When CaYCuTe₃ (No. 11) is calculated with r²SCAN+rVV10, the m*_DOS (electrons) is 0.79 mₑ, the electron effective density of states (Nc) at 300 K is 1.8e+19 cm^-3, the splitting between the lowest and second-lowest conduction bands is 0.37 eV, the effective mass (holes) is 0.60 mₑ, the valence-band density-of-states effective mass is 1.3 mₑ and the valence band effective density of states N_v at 300 K is 3.6e+19 cm^-3.
We ran r²SCAN on Y₂Ag₃SbSe₆ (No. 12) and found that its electron effective mass along b is 0.18 mₑ, its effective mass m_n* for electrons 5° away from the c axis is 0.72 mₑ and its effective mass of conduction electrons along a direction inclined 5° to the reciprocal lattice vector a* is 5.5 mₑ.
When CuAlTeS (Cc) is calculated with r²SCAN shifted to the HSE06 gap, the n (E ∥ c, λ = 589 nm) is 2.84, the index of refraction for b-polarized light (589 nm) is 2.86 and the refractive index at 589 nm normal to the bc plane is 2.87.
We ran r²SCAN+U on RbNi(CO₃)₂ (No. 15) and found that its net magnetic moment μ is 0.00 μB per atom.
We ran r²SCAN on Rb6CaO4 (P63mc) and found that its E_f is -1.45 eV atom⁻¹.
We ran r²SCAN+U on Zn₂FeV₃O₈ (No. 166) and found that its average QTAIM atomic volume of Zn is 10.7 Å3, its average QTAIM atomic volume of Fe is 7.5 Å3, its average QTAIM atomic volume of V is 7.8 Å3 and its average QTAIM atomic volume of O is 12.1 Å3.
We ran r²SCAN on YPt6Cu6 (Immm) and found that its occupation n_4d per Y atom is 2.0, its Y 4d-band center vs. E_F (occupied states) is -3.23 eV, its occupation n_5d per Pt atom is 9.2, its Pt 5d-band center vs. E_F (occupied states) is -3.01 eV, its occupation n_3d per Cu atom is 9.7 and its Cu 3d-band center vs. E_F (occupied states) is -2.69 eV.
We ran r²SCAN on Na₂MgGeCl₆ (No. 146) and found that its E_f is -1.72 eV atom⁻¹.